crystal	symmetry	case	method	result	experimental value
Ba2Ag4O3	Cmcm	-	r2SCAN meta-GGA	calculated density 6.95 g cm⁻³; energy relative to competing phases 177 meV/atom; cohesive energy 3.86 eV per atom; D(EF) 0.21 per eV per atom	-
Ta₃Sb₄	C2/m	-	r2SCAN+rVV10	calculated density 11.32 g cm⁻³; energy relative to competing phases 95 meV/atom; cohesive energy 5.29 eV per atom; D(EF) 0.28 per eV per atom	-
TiRhScO₆	P312	-	r2SCAN+U	formation energy from the elements -2.45 eV per atom	-
nickel(II) orthosilicate	P6₃mc	-	r2SCAN+U	formation energy from the elements -2.02 eV per atom	Ni2SiO4 (Pnma): formation enthalpy = -335.85 kcal/mol (298 K)
B2SeS2	C2/c	-	r2SCAN+rVV10	formation energy from the elements -0.40 eV per atom	-
Ti₂O₇S	C2/m	-	r2SCAN+rVV10	formation energy from the elements -2.57 eV per atom	-
Al₄FeZr	P4/mmm	-	r2SCAN meta-GGA	formation energy from the elements -0.40 eV per atom	-
AlGaZnAs₂S	Pmn2₁	light: 638, lifetime: 1, gap: HSE06, bands: semilocal	AMSET (on r2SCAN's bands)	μn in the cell 1011.9 cm² V⁻¹ s⁻¹; hole mobility μp in the solar cell 234.1 cm² V⁻¹ s⁻¹	-
Mn3Co2Al3	P4/mmm	-	r2SCAN meta-GGA	formation energy from the elements -0.34 eV per atom	-
CuSrS₂O₆	P2₁	-	r2SCAN meta-GGA	formation energy from the elements -1.79 eV per atom	-
TiPd₂TlO₅	Imma	-	r2SCAN meta-GGA	formation energy from the elements -1.47 eV per atom	-
GaBiO₃	Cm	-	r2SCAN+rVV10	formation energy from the elements -1.73 eV per atom	-